At the r2SCAN+SOC level, the (110) surface of Hf2NbCN2 (space group I4mm) (11.2 Å film) shows an electron work function of 2.75 eV.

At the HSE06+D3(BJ) level, an atomically thin sheet of TaPdTe5 (space group Cmcm) (1 layer) (remark: doubtful: it includes the strain energy of another functional's geometry) shows an enthalpy of formation of -0.19 eV per atom.

At the PET-OMat-S (machine-learned potential) level, SrIrCoB2 (space group I-4m2) (remark: without LO-TO splitting) shows a highest phonon wavenumber at q = 0 (without LO–TO splitting) of 662 cm-1.

At the HSEsol level, the (110) facet of B2 OsAl (10.6 Å film) shows an electron work function of 5.03 eV.

According to DFT (PBEsol), N_O (site 4 of 4) in hexagonal GdInO3 (1 in 18) has a length of lattice vector a of 6.341 Å, a unit-cell edge length c of 12.32 Å, an average distance from the dopant site to its 4 nearest neighbors of 2.347 Å and a lattice volume change on a per-atom basis of 0.610 %.

At the hybrid DFT (HSE06) level, RhCo3Ni2 (space group P3m1) shows a density of states within about 0.2 eV of the Fermi energy of 0.366 states/eV per atom, a spin polarization near the Fermi level of -37.13 % and a largest atomic spin magnetic moment of 2.073 μ_B.

At the HISS level, ScTiPd2 (space group P4/mmm) shows a density of states within about 0.4 eV of the Fermi energy of 0.629 states/eV per atom.

At the TM level, LaZrPd2 (space group P4/mmm) (remark: doubtful: it includes the strain energy of another functional's geometry) shows an enthalpy of formation of -0.59 eV per atom.

According to DFT (LDA), the (110) facet of MnAuCuAl (space group F-43m) (6.5 Å film) has a theoretical VBM–CBM gap of 0.00 eV.

At the DFT (PBEsol) level, a neutral Mn vacancy (14-fold site) in Mn4C (space group Pm-3m) (40-atom cell, C-rich) (remark: doubtful: a reported test of magnetic order or of stability may not show what is said of it) shows a defect formation enthalpy ΔH_f of 1.73 eV.

According to PET-OMAD-S (machine-learned potential), the (010) facet of MgPd2 (space group Pnma) (8.2 Å film) has a γ_surf of 1.43 J m⁻².

According to PET-OMat-S+D3(BJ) (machine-learned potential), Zn4HgSeTe4 (space group P1) has a bulk elastic modulus of 48 GPa.

At the DD-r2SCANH level, P_S (site 2 of 2) in Cd5OS4 (space group I-4m2) (1 in 12) shows a theoretical largest energy gap near the Fermi level of 1.334 eV, a theoretical energy gap between occupied and unoccupied states of 1.334 eV, a net spin magnetization integrated over the cell of 1 μ_B and a largest atomic spin magnetic moment of 0.460 μ_B.

At the WC level, neutral Vac_Sb in Sc6Sb2P (space group P-62m) (27-atom cell, from the pure elements) (remark: doubtful: it includes the strain energy of another functional's geometry) shows a defect formation enthalpy ΔH_f of 4.00 eV.

At the M08-HX level, HgGeO3 (space group R-3c) shows a theoretical VBM–CBM gap of 5.65 eV.

According to HISS, a (010)-oriented film of Fe2Zr3Si4 (about 8 Å thick (on the ordered crystal's own axes), with Co for the outermost Fe) (remark: doubtful) has an electron work function of 4.32 eV.

According to DFT (PBEsol), the (001) surface of Sn2HgBi2 (space group P-1) (17.2 Å film) has a γ_surf of 0.54 J m⁻².

At the HISS+SOC level, a (11-20)-oriented film of MgCN2 (about 8 Å thick, with Zn for the outermost Mg) shows a conduction band minimum below the vacuum level of 1.78 eV.

According to DFT (r2SCAN), Ca3Ni2Ga3 (space group C2/m) has a theoretical VBM–CBM gap of 0.00 eV.

According to DFT (PBEsol), VNi2Zn (space group P4/mmm) has an elastic stiffness c13 of 161.8 GPa, an elastic stiffness c33 of 270.4 GPa, an elastic stiffness c44 of 130.1 GPa, a VRH Poisson's ratio of 0.308, a polycrystalline longitudinal sound velocity of 6.075 km/s and a polycrystalline shear wave velocity of 3.197 km/s.

According to vdW-DF-cx, the (010) facet of SrZrSe3 (space group Pnma) (7.9 Å film) has a theoretical E_g^dir of 1.415 eV.

According to hybrid DFT (HSE06), P substituting for O (14-fold site) in La3SiN3O2 (space group Fmm2) (1 in 8) has a theoretical largest energy gap near the Fermi level of 2.233 eV, a theoretical energy gap between occupied and unoccupied states of 0.000 eV, a net spin magnetization integrated over the cell of 0.999 μ_B and a largest atomic spin magnetic moment of 0.126 μ_B.

At the DFT (PBEsol) level, the (010) facet of Au7Ag5 (space group C2/m) (4.3 Å film) shows a γ_surf of 1.27 J m⁻².

According to r2SCAN-L, neutral Vac_Hf in Sr2HfAlO6 (space group Fm-3m) (40-atom cell) has a density of states within about 0.4 eV of the Fermi energy of 0.827 states/eV per atom.